With GGA-PBEsol, we obtain for CuBiO4 (space group I-4) (remark: doubtful: two programs disagree under PBEsol) a formation energy of -0.47 eV per atom.

Calculations on Pb6Se3S2 (space group C2/m) with GGA-PBEsol yield a formation energy of -0.40 eV per atom.

Calculations on Ga₅N₄Sb (space group Imm2) with GGA-PBEsol yield a formation energy of -0.26 eV per atom.

Calculations on Li₂Be₂PAs (space group P4mm) with WC yield a formation energy of -0.55 eV per atom.

With GGA-PBEsol, we obtain for Hf3TiMo2Pt2 (space group I4mm) a formation energy of -0.61 eV per atom.

Calculations on TlHCl (space group I4/mmm) with DFT-LDA yield a formation energy of -0.73 eV per atom.

Calculations on Cu₃Sn₄ (space group C2/m) with SG4 yield a formation energy of -0.09 eV per atom.

Calculations on TiVTa₂C₄ (space group P2/m) with GGA-PBEsol yield a formation energy of -0.71 eV per atom.

Calculations on Rb₂CdGeS₄ (space group I4̄) with DFT-LDA yield a formation energy of -0.94 eV per atom.

Calculations on Tl₃GaP₄ (space group Pm) with r²SCAN yield a formation energy of 0.02 eV per atom.

Calculations on Sc₃Co (space group P6₃/mmc) with r²SCAN yield a formation energy of 0.06 eV per atom.

With r2SCAN-L, we obtain for CaTiPt₂Al (space group I4̄m2) a formation energy of -0.95 eV per atom.